First-principles data

Task: estimate the PET-OMat-S (machine-learned potential) result for Mg4 S2 Se1 Te1 in P3m1, No. 156 ((0001) plane strained biaxially by -3%).
Answer: mean atomic volume 25.7 Å³ per atom